Computed values

Within r2SCAN+SOC, In substituting for Sn in Pd2CuSn (P4/mmm) (1 in 8) (remark: doubtful: it includes the strain energy of another functional's geometry) is found to have a substitution energy of -0.4 eV.
A neutral Zn-on-Pt antisite (Zn_Pt) (4-fold site) in Ba2Pt3PdZn4 (P-4m2, #115) (30-atom supercell, referenced to the pure elements) was studied in SevenNet-l3i5 (machine-learned potential), where its defect formation enthalpy ΔH_f equals 0.7 eV.
Within DD-r2SCANH, a neutral Cu interstitial (Cu_i) in InGa5Al2N8 (P3m1, #156) (48 atoms/cell) (remark: doubtful) is found to have a calculated widest DOS gap near the Fermi level E_F of 1.096 eV, a net spin magnetisation per cell of 0.500 Bohr magnetons and a highest spin magnetic moment among all atomic sites of 0.063 Bohr magnetons.
Within PET-OMAD-S (machine-learned potential), Ti3Ru (P4/mmm, #123) is found to have a volume per atom of 15 Å3/atom.
The (11-20) surface of V2ZnN (R-3m) (8.6 Å film) was studied in PBEsol, where its surface energy equals 2.5 J m⁻².
A neutral native K interstitial (K_i) in KAgSiF6 (P312, #149) (27 atoms/cell) was studied in r2SCAN, where its largest displacement magnitude among host-lattice atoms equals 2.205 angstrom.
Ca2NH (dicalcium nitride hydride) (Fd-3m, #227) was studied in PBEsol, where its Voigt–Reuss–Hill shear modulus equals 43.31 GPa, its E_VRH equals 104.5 GPa, its elastic constant C11 equals 107.6 GPa, its elastic constant C12 equals 34.97 GPa, its elastic constant C44 equals 48.69 GPa and its ν (Hill average) equals 0.206.
Within MACE-MPA-0 (machine-learned potential), Mg2La3In (P4/mmm, #123) is found to have a Voigt–Reuss–Hill shear modulus of 19.85 GPa, an E_VRH of 51.24 GPa, an elastic constant C11 of 53.28 GPa, an elastic constant C12 of 35.22 GPa, an elastic constant C13 of 34.40 GPa and an elastic constant C33 of 53.17 GPa.
Within r2SCAN+rVV10, a S atom occupying a Cl lattice site (S_Cl) in Sb4O5Cl2 (P2_1/c, #14) (1/8 substitution) (remark: doubtful: it includes the strain energy of another functional's geometry) is found to have a substitution energy of 2.3 eV.
Within r2SCAN+rVV10, a (11-20) slab of Ag2CuAl2 (R3m, #160) (5.7 Å thick) is found to have a DOS near E_F (about ±0.2 eV) of 0.212 states/eV per atom.
Within r2SCAN+D3(BJ)-ATM, a neutral Sr vacancy in Sr2RuRhGe2 (P-4m2) (24-atom cell, from the pure elements) is found to have a defect formation enthalpy ΔH_f of 2.0 eV.
Yb2GdIn3 (P-3m1, #164) was studied in HSE03 (remark: doubtful: it includes the strain energy of another functional's geometry), where its energy of mixing ΔE_mix (reference states: YbIn and GdIn, both in space group Pm-3m) equals 1.039 meV atom⁻¹.
In4GaPAs4 (Cm, #8) was studied in MACE-MPA-0 (machine-learned potential), where its Debye temperature from elastic constants equals 237.3 K.
Within HSE03+SOC, a (11-20) slab of BaPdGe2 (R-3m, #166) (8.6 Å thick) (remark: doubtful) is found to have a DOS near E_F (about ±0.2 eV) of 0.456 states/eV per atom.
CdZnTe2 (P3m1, #156) was studied in r2SCAN, where its calculated widest DOS gap near the Fermi level E_F equals 1.229 eV and its calculated occupied-unoccupied gap equals 1.229 eV.
A neutral Mg monovacancy (V_Mg) (next to 6 Mg, 4 Pt and 2 Zr) in Mg3ZrPt2 (Pmc2_1, #26) (24-atom supercell, referenced to the pure elements) was studied in r2SCAN+SOC (remark: doubtful: it includes the strain energy of another functional's geometry), where its defect formation enthalpy ΔH_f equals 1.6 eV.